Computed values

Compound & Symmetry & Case & Functional & Remark & Surface energy σ [J m-2] \\
\hline
Na$_{2}$SnGeS$_{3}$ & Cm, #8 & (201) surface plane & DFT-r2SCAN & - & 0.3 \\
NaMgBrCl$_{2}$ & Pnma, #62 & (101) surface plane & DFT-r2SCAN & - & 0.3 \\
intermetallic YZnSn & P6$_{3}$/mmc, #194 & (10$\bar{1}$2) surface plane & DFT-PBEsol & - & 1.3 \\
Sc$_{7}$As$_{4}$Te$_{3}$ & R$\bar{3}$m, #166 & (01$\bar{1}$8) surface plane & DFT-PBEsol & - & 1.0 \\
lithium aluminum germanide (LiAlGe$_{6}$) & P$\bar{1}$, #2 & (011) surface plane & r²SCAN+rVV10 & - & 1.1 \\
AgHg$_{2}$PO$_{4}$ & Pbam, #55 & (021) surface plane & DFT-r2SCAN & - & 0.5 \\
magnesium beryllium selenide (MgBe$_{3}$Se$_{4}$) & I$\bar{4}$2m, #121 & (102) surface plane & r²SCAN+rVV10 & - & 0.6 \\
nickel platinum sulfide (NiPtS$_{2}$) & I4$_{1}$22, #98 & (116) surface plane, ISPIN = 1 & DFT-r2SCAN & - & 1.1 \\
cobalt nickel boride (Co$_{3}$NiB$_{2}$) & Pma2, #28 & (011) surface plane & DFT-r2SCAN & - & 2.8 \\
CaGeP2S6 & P1 & (001) surface & DFT-r2SCAN & - & 0.0 \\
intermetallic LiCu$_{2}$Sn & Fm$\bar{3}$m, #225 & (331) surface plane & DFT-r2SCAN & perhaps lowered by a distortion & 0.8 \\
intermetallic Li$_{2}$In$_{3}$Sn$_{3}$ & Imm2, #44 & (132) surface plane & DFT-r2SCAN & - & 0.6 \\